DFT results

Crystal & Symmetry & System & Method & Remark & Result \\
\hline
Ag1 Ga3 Y4 & P4/mmm & - & r²SCAN & - & D(E) averaged from about 0.2 eV below to about 0.2 eV above E_F 0.514 states/eV per atom \\
F6 Ge1 In1 Li1 & P312 & - & DFT-LDA & - & calculated band gap E_g 3.00 eV \\
Ag1 Al1 Mn1 Te3 & P1 & - & SevenNet-l3i5 (machine-learned potential) & - & mean atomic volume 31.5 A^3/atom \\
Al5 Ti1 & Cm & - & r²SCAN & - & mean atomic volume 16.0 A^3/atom \\
Ge2 Sn1 Te3 & Cm & - & GGA-PBEsol & - & mean atomic volume 27.9 A^3/atom \\
Co4 Cr1 & I4/m & - & GGA-PBEsol & doubtful & bulk modulus K 225 GPa \\
Cs2KAlCl6 & Fm-3m & - & r2SCAN+D3(BJ) & - & mean atomic volume 29.5 A^3/atom \\
Au1 In3 Sc4 & P4/mmm & - & HSEsol & - & D(E) averaged from about 0.2 eV below to about 0.2 eV above E_F 0.512 states/eV per atom \\
Nb1 Ni2 Ti1 Zn2 & P-3m1 & - & r2SCAN+rVV10 & - & D(E) averaged from about 0.2 eV below to about 0.2 eV above E_F 0.413 states/eV per atom \\
Ca1 Ga3 Mg1 & I-4m2 & - & PET-OMat-S (machine-learned potential) & - & G_VRH 29.35 GPa; Young's modulus E in the Hill approximation 73.19 GPa; C11 79.46 GPa; C12 35.27 GPa; C13 25.23 GPa; C33 104.0 GPa \\
Cd1 Ge1 K2 S4 & C2 & - & HSE & - & bulk modulus K 26 GPa \\
Ag2 La2 O5 & C2/m & (100) in-plane biaxial strain of -3% & SevenNet-l3i5 (machine-learned potential) & - & lowest zone-center optical phonon frequency (negative if imaginary) 63.70 cm^-1 \\